DFT results

## Zr3TaC2N2(11-20) surface (R-3m), 8.0 Å thin film
r²SCAN results
mean nearest-neighbour distance: 2.174 Å
distance between the top and bottom atomic planes of the slab: 6.397 Å
minimum interatomic distance: 2.061 Å